Relaxed structures from a DFT study of interstitial H near the interface of Al2O3 on In-terminated InP(001)

They can include metastable forms and reference structures, such as a clean host or a free molecule. Learned potentials proposed many of the starting structures, and made any amorphous part.

A periodic cell (Al58H3In56O98P48, net moment 1 μB), relaxed in r2SCAN:
263
Lattice="11.8136 0 0 0 11.8136 0 0.3338 0.4991 31.6408" pbc="T T T"
In 0.55 0.107 0.1
O 7.901 10.832 0.104
In 11.456 6.289 0.154
In 2.718 3.439 0.306
In 6.02 11.732 0.473
In 2.946 9.022 1.036
In 8.924 9.212 0.964
H 9.422 3.979 1.298
P 7.373 1.796 1.584
P 4.431 4.937 1.554
P 1.512 1.764 1.829
P 7.242 7.584 1.84
P 10.644 10.807 1.841
P 10.347 4.833 1.949
P 1.284 7.417 1.87
P 4.494 10.623 2.103
In 5.836 3.403 3.025
In 8.948 0.356 3.146
In 11.833 3.201 3.293
In 2.975 6.086 3.288
In 0.037 9.164 3.334
In 2.954 0.394 3.401
In 8.77 6.268 3.372
In 5.987 9.066 3.473
P 4.551 1.865 4.705
P 7.329 4.675 4.727
P 7.495 10.694 4.732
P 10.311 1.792 4.767
P 1.489 4.665 4.794
P 4.373 7.633 4.813
P 10.35 7.692 4.795
P 1.536 10.618 4.813
In 5.975 0.331 6.192
In 11.812 0.29 6.216
In 3.013 3.228 6.237
In 8.837 3.257 6.232
In 5.899 6.165 6.235
In 11.836 6.188 6.235
In 2.983 9.152 6.303
In 8.899 9.192 6.251
P 1.512 1.748 7.69
P 7.412 1.77 7.741
P 4.453 4.701 7.74
P 10.344 4.715 7.703
P 1.491 7.662 7.735
P 7.401 7.675 7.678
P 10.374 10.636 7.736
P 4.496 10.658 7.697
In 2.985 0.28 9.176
In 8.895 0.289 9.201
In 5.937 3.242 9.208
In 11.84 3.228 9.158
In 2.976 6.183 9.188
In 8.883 6.21 9.164
In 5.939 9.148 9.17
In 11.831 9.139 9.198
P 1.483 4.719 10.65
P 10.392 1.749 10.668
P 4.454 1.758 10.663
P 7.428 4.732 10.659
P 4.481 7.64 10.651
P 10.37 7.647 10.672
P 1.495 10.623 10.658
P 7.424 10.602 10.66
In 5.967 0.297 12.114
In 2.964 3.246 12.103
In 8.922 3.258 12.106
In 2.952 9.093 12.072
In 8.889 9.116 12.133
In 11.841 0.262 12.172
In 5.966 6.191 12.159
In 11.838 6.171 12.164
P 4.455 10.568 13.481
P 1.487 1.81 13.604
P 7.453 1.796 13.572
P 4.467 4.685 13.591
P 1.504 7.664 13.632
P 10.334 10.582 13.633
P 10.388 4.672 13.654
P 7.485 7.616 13.661
In 3.021 0.271 14.906
In 5.977 9.197 14.972
In 8.904 0.33 15.076
In 5.93 3.2 15.07
In 2.987 6.142 15.053
In 11.753 9.049 15.123
In 11.829 3.213 15.191
In 8.938 6.098 15.185
P 4.633 1.483 16.444
P 4.604 7.602 16.438
P 1.406 10.754 16.366
P 7.276 10.785 16.473
P 7.417 4.583 16.644
P 1.562 4.712 16.6
P 10.395 1.666 16.676
P 10.488 7.463 16.747
In 2.965 9.133 17.439
In 8.811 9.13 17.537
In 3.038 2.939 17.65
In 6.307 6.441 17.956
In 0.318 0.425 18.177
In 8.825 3.001 18.183
In 6.033 0.351 18.449
O 1.493 7.95 18.352
In 0.467 6.165 18.459
O 7.29 8.111 18.594
O 1.502 2.017 18.773
O 7.766 1.398 19.149
O 4.436 3.292 19.151
H 9.579 4.077 19.31
O 2.652 10.152 19.305
O 8.599 10.24 19.363
O 3.351 5.959 19.657
Al 1.297 8.995 19.737
O 4.302 0.663 19.756
O 5.607 10.227 19.809
O 0.68 4.578 19.902
Al 7.115 9.289 19.915
Al 4.58 4.799 19.988
O 6.05 5.809 19.957
O 11.397 9.326 19.977
O 11.521 11.771 20.105
Al 1.095 2.899 20.229
Al 10.079 10.646 20.32
Al 3.957 10.826 20.318
O 11.708 6.928 20.618
Al 4.353 2.209 20.739
Al 7.931 1.396 20.957
O 11.382 2.449 20.998
O 6.222 2.15 21.133
Al 3.052 6.78 21.128
O 2.245 8.306 21.084
O 2.569 2.902 21.217
O 9.498 0.436 21.339
Al 0.412 5.474 21.386
O 7.127 8.218 21.377
Al 6.168 6.696 21.525
Al 10.939 8.323 21.483
O 4.723 3.992 21.58
O 9.545 9.538 21.607
O 8.499 3.038 21.701
Al 11.342 0.782 21.797
O 3.164 10.62 21.986
Al 10.226 3.237 22.125
Al 6.664 3.648 22.126
O 2.078 5.622 22.129
O 4.504 6.876 22.127
O 7.269 11.927 22.143
O 4.243 1.151 22.347
O 10.89 4.866 22.389
O 1.215 0.871 22.541
O 6.877 5.415 22.541
Al 3.034 4.042 22.576
O 9.829 7.368 22.61
Al 2.139 9.227 22.615
Al 8.439 8.55 22.665
O 0.318 9.04 22.66
Al 5.918 1.044 22.816
Al 8.913 11.493 23.007
Al 2.829 12.1 22.996
O 10.809 11.449 23.22
O 10.932 2.27 23.439
O 6.464 2.649 23.583
Al 10.201 6.004 23.627
O 1.571 3.689 23.741
O 2.861 8.075 23.777
Al 0.996 2.007 23.939
O 4.107 4.701 23.871
O 8.503 9.958 23.853
Al 3.78 6.522 23.957
O 7.576 7.677 24.008
Al 11.746 10.199 23.965
O 8.764 1.081 24.173
Al 7.16 5.995 24.235
O 1.759 10.302 24.235
O 8.886 5.158 24.408
O 2.758 1.189 24.548
O 6.091 0.408 24.601
O 11.678 6.333 24.574
Al 7.264 1.711 24.826
Al 1.141 5.074 24.837
O 5.291 6.804 24.829
Al 10.245 1.587 25.09
Al 2.373 8.935 25.247
Al 8.135 8.925 25.272
O 12.03 1.363 25.383
Al 5 4.502 25.379
O 6.741 4.719 25.399
O 2.563 5.937 25.36
O 10.964 9.527 25.389
O 6.323 9.538 25.563
O 9.421 7.56 25.727
Al 8.483 4.097 25.839
Al 11.342 7.729 25.857
O 10.171 3.268 25.971
Al 5.381 8.129 26.02
Al 3.678 1.35 26.058
O 4.6 2.912 26.127
Al 6.051 11.203 26.067
O 7.792 2.474 26.279
O 1.018 4.236 26.413
O 1.214 8.291 26.385
O 3.706 8.69 26.358
O 9.694 0.421 26.51
O 4.543 11.77 26.759
Al 0.768 0.902 26.946
O 8.549 9.69 26.874
Al 10.238 10.461 26.855
O 4.45 5.291 26.979
Al 2.583 5.051 27.118
Al 11.417 3.527 27.211
O 11.077 6.499 27.183
Al 9.319 6.629 27.211
O 6.525 7.426 27.218
O 12.057 11.111 27.208
O 2.382 1.395 27.301
O 8.637 5.024 27.362
O 6.914 12.045 27.424
Al 8.388 1.242 27.604
Al 2.586 8.031 27.75
Al 4.766 3.608 27.886
O 11.543 1.917 27.987
O 1.893 6.377 28.097
Al 7.611 8.829 28.235
O 3.027 3.753 28.344
Al 5.509 6.322 28.264
O 10.787 9.377 28.378
O 4.854 2.043 28.636
O 6.1 4.625 28.61
Al 12.052 6.086 28.559
O 8.809 7.447 28.63
O 4.123 7.503 28.568
O 6.042 9.66 28.613
Al 5.35 12.126 28.551
Al 0.433 10.252 28.712
Al 7.822 4.343 28.787
O 11.639 4.37 28.791
O 8.331 2.657 28.855
O 2.021 9.457 28.858
Al 3.028 1.897 28.952
O 9.226 12.175 29.089
Al 10.823 1.044 29.361
O 3.657 11.913 29.354
Al 5.162 8.518 29.593
Al 9.971 8.378 29.66
O 8.461 9.543 29.707
O 11.444 7.096 29.789
O 6.148 7.078 29.896
O 11.889 11.562 29.879
Al 3.01 10.465 30.001
Al 8.038 11.192 29.997
O 6.439 12.01 30.028
O 1.668 2.11 30.126
Al 0.499 3.454 30.189
O 8.3 4.821 30.422
O 10.868 2.347 30.627
O 4.171 9.343 30.742
H 4.142 3.119 30.848
In 8.813 2.874 31.001
O 1.16 4.733 31.205
O 10.305 8.416 31.418
O 2.141 10.81 31.479
In 6.968 6.163 31.602

A periodic cell (Al58H3In56O98P48, charge -1), relaxed in r2SCAN:
263
Lattice="11.8136 0 0 0 11.8136 0 0.3338 0.4991 31.6408" pbc="T T T"
O 7.931 10.873 0.041
In 9.017 2.984 0.077
In 11.448 6.437 0.211
In 6.101 0.055 0.377
In 2.755 3.448 0.362
In 2.941 9.093 1.008
In 8.883 9.268 0.988
P 10.45 4.5 1.574
P 4.368 5.042 1.608
P 7.368 1.855 1.682
P 1.5 1.722 1.806
P 7.128 7.692 1.844
P 1.272 7.512 1.918
P 10.593 10.883 1.858
P 4.521 10.726 2.014
H 9.313 4.932 2.328
In 5.79 3.476 3
In 8.888 0.388 3.214
In 0.052 3.167 3.279
In 2.905 6.092 3.328
In 11.827 9.274 3.328
In 2.97 0.422 3.375
In 5.95 9.21 3.485
In 8.468 6.634 3.617
P 4.517 1.928 4.723
P 10.293 1.842 4.791
P 1.408 4.696 4.838
P 7.29 4.726 4.761
P 4.337 7.705 4.807
P 10.358 7.769 4.833
P 1.534 10.679 4.834
P 7.448 10.769 4.831
In 11.804 0.348 6.226
In 5.923 0.419 6.237
In 2.971 3.268 6.244
In 8.832 3.318 6.251
In 5.832 6.236 6.254
In 11.792 6.215 6.284
In 2.961 9.195 6.316
In 8.867 9.259 6.304
P 1.488 1.796 7.727
P 7.369 7.716 7.708
P 4.462 10.708 7.729
P 7.393 1.842 7.77
P 4.414 4.745 7.757
P 10.305 4.763 7.76
P 1.461 7.708 7.756
P 10.367 10.694 7.765
In 2.958 0.324 9.204
In 8.872 0.344 9.213
In 5.913 3.304 9.229
In 11.819 3.271 9.186
In 2.947 6.229 9.203
In 8.841 6.26 9.203
In 5.912 9.201 9.187
In 11.811 9.184 9.221
P 4.438 1.804 10.683
P 10.371 1.79 10.694
P 1.465 4.762 10.675
P 7.4 4.777 10.698
P 4.46 7.682 10.668
P 10.349 7.692 10.697
P 7.408 10.648 10.676
P 1.473 10.663 10.687
In 5.951 0.34 12.127
In 2.947 3.287 12.12
In 8.903 3.298 12.127
In 2.934 9.131 12.089
In 11.819 0.3 12.194
In 5.94 6.239 12.183
In 11.818 6.212 12.183
In 8.869 9.162 12.151
P 4.444 10.602 13.492
P 1.473 1.845 13.619
P 7.441 1.83 13.589
P 4.449 4.723 13.609
P 1.49 7.699 13.649
P 10.375 4.707 13.672
P 7.472 7.655 13.679
P 10.318 10.618 13.657
In 3.009 0.303 14.915
In 5.963 9.233 14.986
In 8.891 0.368 15.098
In 5.916 3.235 15.079
In 2.969 6.176 15.07
In 11.74 9.08 15.139
In 11.817 3.245 15.204
In 8.925 6.132 15.2
P 4.634 1.506 16.441
P 4.596 7.631 16.447
P 1.399 10.78 16.375
P 7.272 10.807 16.487
P 1.552 4.739 16.611
P 10.395 1.695 16.689
P 7.409 4.609 16.653
P 10.485 7.485 16.759
In 2.955 9.157 17.447
In 8.808 9.149 17.547
In 3.034 2.958 17.642
In 6.295 6.464 17.965
In 0.31 0.438 18.194
In 8.827 3.031 18.195
O 1.489 7.965 18.356
In 6.039 0.365 18.454
In 0.467 6.179 18.486
O 7.285 8.13 18.597
O 1.509 2.026 18.763
O 7.794 1.397 19.127
O 4.436 3.3 19.137
H 9.578 4.132 19.299
O 2.655 10.155 19.317
O 8.612 10.242 19.375
O 4.296 0.66 19.725
O 3.358 5.966 19.662
Al 1.304 8.998 19.753
O 5.613 10.231 19.819
O 0.698 4.578 19.904
Al 7.124 9.298 19.933
Al 4.583 4.801 19.988
O 6.052 5.812 19.955
O 11.4 9.316 19.992
O 11.543 11.76 20.114
Al 1.103 2.897 20.226
Al 10.096 10.643 20.335
Al 3.966 10.828 20.324
O 11.715 6.916 20.622
Al 4.357 2.204 20.721
Al 7.952 1.377 20.94
O 11.379 2.443 20.958
O 6.232 2.13 21.089
Al 3.065 6.776 21.144
O 2.248 8.297 21.093
O 2.577 2.898 21.213
O 9.515 0.419 21.332
Al 0.427 5.464 21.396
O 7.138 8.208 21.377
Al 6.177 6.688 21.533
Al 10.945 8.313 21.497
O 4.735 3.974 21.567
O 9.546 9.531 21.619
O 8.509 3.022 21.671
Al 11.346 0.794 21.827
O 3.178 10.593 21.99
Al 10.236 3.228 22.103
Al 6.665 3.625 22.101
O 2.092 5.611 22.13
O 4.518 6.87 22.136
O 7.274 11.883 22.083
O 4.251 1.118 22.297
O 10.906 4.849 22.387
O 1.235 0.854 22.523
O 6.886 5.389 22.52
Al 3.041 4.03 22.583
O 9.845 7.35 22.614
Al 2.143 9.208 22.633
Al 8.446 8.525 22.675
O 0.323 9.02 22.672
Al 5.926 1.003 22.764
Al 8.919 11.446 22.989
Al 2.844 12.083 22.977
O 10.815 11.416 23.227
O 10.962 2.204 23.369
O 6.457 2.606 23.534
Al 10.223 5.987 23.64
O 1.581 3.673 23.746
O 2.858 8.045 23.79
Al 1.042 1.976 23.943
O 4.122 4.685 23.862
O 8.498 9.925 23.863
Al 3.786 6.501 23.984
O 7.579 7.635 23.995
Al 11.748 10.172 23.992
O 8.765 1.07 24.098
Al 7.197 5.947 24.219
O 1.767 10.281 24.238
O 8.9 5.108 24.357
O 2.779 1.193 24.509
O 6.097 12.165 24.523
O 11.704 6.295 24.585
Al 7.26 1.667 24.769
Al 1.162 5.037 24.879
O 5.285 6.762 24.87
Al 10.271 1.53 25.024
Al 2.382 8.923 25.262
Al 8.137 8.872 25.286
O 12.053 1.314 25.359
Al 5.016 4.503 25.385
O 6.763 4.677 25.368
O 2.601 5.885 25.399
O 10.97 9.478 25.405
O 6.32 9.479 25.553
O 9.434 7.488 25.71
Al 8.515 4.032 25.789
O 10.209 3.223 25.871
Al 11.358 7.695 25.873
Al 3.67 1.339 26.042
Al 6.022 11.156 25.991
O 4.612 2.89 26.102
Al 5.378 8.085 26.075
O 7.792 2.419 26.212
O 1.027 4.201 26.442
O 1.231 8.243 26.378
O 3.71 8.691 26.368
O 9.712 12.154 26.38
O 4.519 11.728 26.686
O 8.557 9.62 26.887
Al 10.238 10.424 26.89
Al 0.733 0.892 26.968
O 4.517 5.242 27.026
Al 11.374 3.524 27.207
Al 2.614 5.014 27.171
O 11.101 6.487 27.209
Al 9.334 6.565 27.213
O 6.584 7.367 27.206
O 12.048 11.088 27.214
O 2.371 1.377 27.276
O 8.728 4.932 27.311
O 6.894 11.992 27.324
Al 8.43 1.107 27.472
Al 2.585 8.008 27.761
Al 4.848 3.547 27.876
O 11.517 1.923 27.974
O 1.903 6.349 28.129
Al 7.611 8.746 28.244
Al 5.623 6.218 28.27
O 3.097 3.71 28.356
O 10.779 9.366 28.423
O 6.288 4.466 28.541
O 4.157 7.45 28.514
Al 5.358 12.048 28.493
O 4.88 1.968 28.595
O 8.833 2.472 28.608
Al 12.059 6.076 28.603
O 8.839 7.391 28.628
O 6.035 9.593 28.6
Al 8.048 4.046 28.73
O 11.674 4.357 28.797
Al 0.371 10.326 28.779
Al 3.057 1.85 28.918
O 1.962 9.448 28.854
O 9.196 11.921 28.904
Al 10.517 1.237 29.315
O 3.669 11.85 29.295
Al 5.163 8.435 29.587
Al 9.956 8.352 29.679
O 11.441 7.09 29.834
O 8.402 9.432 29.763
O 11.716 11.698 29.845
O 6.161 6.99 29.869
Al 8.027 11.114 29.95
Al 3.002 10.421 29.959
O 6.443 11.959 29.966
O 1.739 2.09 30.11
Al 0.572 3.434 30.169
O 8.553 4.665 30.265
O 10.925 2.39 30.695
O 4.141 9.282 30.715
H 4.232 3.102 30.964
O 1.214 4.691 31.223
O 2.082 10.81 31.403
In 7.155 6 31.517
O 10.296 8.465 31.451
In 0.809 0.642 31.62

A periodic cell (Al58H3In56O98P48, net moment 1 μB), relaxed in r2SCAN:
263
Lattice="11.8136 0 0 0 11.8136 0 0.3338 0.4991 31.6408" pbc="T T T"
O 7.335 10.458 0.022
In 6.453 5.612 0.054
In 8.982 3.029 0.245
In 11.581 6.194 0.19
In 5.9 0.077 0.345
In 2.722 3.277 0.252
H 9.453 11.799 0.469
In 8.744 9.084 0.638
In 2.876 9.124 0.984
P 10.246 11.022 1.399
P 4.473 4.715 1.554
P 7.307 1.748 1.674
P 10.283 4.622 1.748
P 1.495 1.687 1.824
P 1.38 7.376 1.827
P 7.28 7.391 1.792
P 4.473 10.669 2.049
In 8.843 0.309 3.207
In 5.824 3.23 3.151
In 11.791 3.156 3.217
In 3.052 6.06 3.232
In 11.74 9.059 3.205
In 8.819 6.044 3.293
In 5.934 8.985 3.303
In 2.896 0.303 3.42
P 10.316 1.722 4.746
P 1.52 4.601 4.694
P 7.325 4.588 4.746
P 10.324 7.535 4.733
P 7.457 10.529 4.681
P 4.481 1.747 4.765
P 4.405 7.585 4.774
P 1.439 10.516 4.756
In 5.958 0.194 6.174
In 11.793 0.211 6.204
In 2.969 3.174 6.237
In 8.841 3.166 6.233
In 5.912 6.111 6.225
In 11.856 6.09 6.179
In 2.941 9.088 6.237
In 8.896 9.056 6.202
P 1.482 1.681 7.684
P 7.396 1.666 7.708
P 4.439 4.649 7.714
P 10.358 4.638 7.682
P 1.482 7.585 7.694
P 7.397 7.605 7.684
P 10.342 10.543 7.697
P 4.461 10.56 7.679
In 8.897 6.138 9.148
In 2.978 0.22 9.157
In 8.885 0.206 9.183
In 5.929 3.171 9.169
In 11.828 3.161 9.165
In 2.969 6.129 9.173
In 5.926 9.082 9.165
In 11.825 9.072 9.163
P 4.446 1.704 10.644
P 1.475 4.668 10.641
P 7.42 4.665 10.63
P 4.467 7.584 10.648
P 1.482 10.563 10.634
P 10.371 1.68 10.659
P 10.368 7.593 10.658
P 7.407 10.544 10.656
In 5.962 0.257 12.109
In 2.965 3.202 12.091
In 8.914 3.207 12.097
In 5.969 6.136 12.141
In 2.947 9.054 12.067
In 8.887 9.066 12.122
In 11.839 0.209 12.162
In 11.839 6.129 12.161
P 4.447 10.534 13.481
P 1.482 1.77 13.591
P 7.445 1.76 13.574
P 4.463 4.647 13.584
P 10.378 4.635 13.646
P 1.498 7.633 13.632
P 10.327 10.54 13.627
P 7.476 7.575 13.652
In 3.019 0.244 14.91
In 2.992 6.118 15.05
In 5.98 9.171 14.972
In 8.907 0.298 15.075
In 5.928 3.176 15.073
In 11.754 9.029 15.128
In 11.833 3.187 15.181
In 8.933 6.069 15.18
P 4.599 7.589 16.446
P 1.397 10.742 16.377
P 4.626 1.469 16.451
P 7.275 10.765 16.478
P 1.554 4.702 16.595
P 10.4 1.644 16.671
P 7.406 4.575 16.651
P 10.474 7.448 16.751
In 2.958 9.123 17.452
In 8.815 9.13 17.567
In 3.041 2.941 17.654
In 6.316 6.452 17.969
In 0.328 0.433 18.2
In 8.837 2.998 18.17
In 0.446 6.173 18.449
O 1.478 7.954 18.37
In 6.038 0.357 18.458
O 7.287 8.124 18.627
O 1.503 2.038 18.79
O 7.775 1.404 19.147
O 4.433 3.322 19.152
H 9.612 4.082 19.275
O 2.647 10.16 19.308
O 8.606 10.25 19.388
O 3.386 6.01 19.665
O 4.296 0.689 19.752
Al 1.283 9.004 19.753
O 5.607 10.252 19.823
O 0.695 4.62 19.911
Al 7.117 9.313 19.943
Al 4.593 4.828 19.992
O 6.072 5.827 19.977
O 11.385 9.353 20.003
O 11.528 11.798 20.127
Al 1.101 2.935 20.241
Al 10.081 10.678 20.348
Al 3.949 10.853 20.319
O 11.707 6.97 20.649
Al 4.353 2.237 20.739
Al 7.944 1.421 20.957
O 11.383 2.489 20.996
O 6.228 2.173 21.122
Al 3.075 6.825 21.135
O 2.245 8.339 21.101
O 2.577 2.952 21.229
O 9.506 0.468 21.351
Al 0.433 5.517 21.398
O 7.139 8.252 21.413
Al 6.185 6.727 21.541
Al 10.935 8.358 21.519
O 4.744 4.024 21.581
O 8.506 3.075 21.687
O 9.544 9.585 21.656
Al 11.342 0.828 21.819
O 3.157 10.663 21.985
Al 10.232 3.277 22.126
Al 6.668 3.682 22.112
O 2.1 5.669 22.131
O 4.525 6.943 22.144
O 7.277 11.95 22.137
O 4.243 1.184 22.338
O 10.909 4.902 22.398
O 1.211 0.92 22.549
Al 3.049 4.091 22.594
O 6.912 5.449 22.55
Al 2.137 9.274 22.621
O 9.827 7.403 22.655
Al 8.438 8.589 22.718
O 0.32 9.082 22.687
Al 5.924 1.084 22.789
Al 8.918 11.515 23.025
Al 2.823 12.149 22.999
O 10.81 11.487 23.244
O 10.937 2.298 23.432
O 6.474 2.689 23.564
Al 10.247 6.032 23.649
O 1.579 3.744 23.763
O 4.133 4.792 23.85
O 2.865 8.135 23.794
O 8.499 9.991 23.91
Al 1.002 2.055 23.96
Al 3.789 6.596 23.951
Al 11.755 10.248 23.991
O 7.568 7.709 24.067
O 8.766 1.118 24.172
Al 7.284 5.994 24.23
O 1.775 10.376 24.231
O 8.938 5.176 24.438
O 2.746 1.289 24.526
O 6.084 0.448 24.553
O 11.719 6.382 24.586
Al 7.263 1.752 24.805
Al 1.16 5.11 24.879
O 5.243 6.826 24.935
Al 10.246 1.627 25.096
Al 2.399 9.026 25.255
Al 8.157 8.955 25.346
O 12.027 1.434 25.415
Al 5.007 4.722 25.396
O 6.772 4.798 25.429
O 2.607 5.948 25.397
O 10.981 9.566 25.415
O 6.334 9.588 25.649
O 9.444 7.571 25.777
Al 8.483 4.111 25.903
Al 11.381 7.785 25.881
Al 3.625 1.517 26.045
O 10.167 3.31 25.955
Al 5.982 11.276 26.012
O 4.537 3.101 26.114
Al 5.399 8.168 26.104
O 7.754 2.493 26.276
O 1.258 8.345 26.378
O 3.736 8.822 26.365
O 9.695 0.444 26.504
O 1.007 4.312 26.468
O 4.489 11.906 26.706
Al 10.284 10.507 26.907
Al 0.699 1.015 27.023
O 8.619 9.687 26.96
Al 2.619 5.141 27.135
O 4.514 5.433 27.076
Al 11.364 3.609 27.242
O 11.155 6.535 27.187
Al 9.397 6.595 27.243
O 12.065 11.192 27.225
O 2.331 1.55 27.294
O 6.61 7.526 27.321
O 8.692 5.009 27.447
O 6.845 12.077 27.367
Al 8.367 1.213 27.59
Al 2.63 8.166 27.769
Al 4.802 3.745 27.879
O 11.458 2.016 28.052
O 1.998 6.489 28.118
Al 5.601 6.372 28.326
Al 7.839 8.757 28.337
O 3.056 3.884 28.384
O 10.895 9.379 28.4
Al 5.303 0.502 28.472
Al 0.346 6.145 28.548
O 4.252 7.714 28.54
O 4.83 2.178 28.577
O 6.221 4.637 28.624
O 8.718 2.626 28.746
O 8.967 7.384 28.708
O 11.656 4.465 28.813
O 2.02 9.591 28.842
Al 0.41 10.425 28.783
Al 3.017 2.029 28.921
Al 7.945 4.2 28.918
O 6.442 9.725 28.979
O 9.025 12.024 29.061
O 3.634 12.031 29.293
Al 10.426 1.285 29.389
Al 10.183 8.331 29.712
Al 5.274 8.606 29.68
O 11.629 7.13 29.818
O 11.684 11.781 29.845
O 8.722 9.466 29.868
Al 7.72 10.985 29.87
O 6.339 12.2 29.93
O 6.114 7.067 30
Al 3.034 10.571 29.953
O 1.697 2.206 30.127
Al 0.492 3.509 30.174
O 8.129 4.762 30.631
O 10.847 2.517 30.722
O 4.206 9.479 30.716
H 4.229 2.944 30.884
O 1.239 4.737 31.206
O 2.066 10.871 31.381
O 10.451 8.295 31.502
In 0.816 0.697 31.621
